Li2ZrN2 (P-3m1) by DFT-PBEsol => Voigt–Reuss–Hill shear modulus 119.7 GPa, Young's modulus E in the Hill approximation 279.6 GPa, C11 367.0 GPa, C12 69.15 GPa, C13 58.93 GPa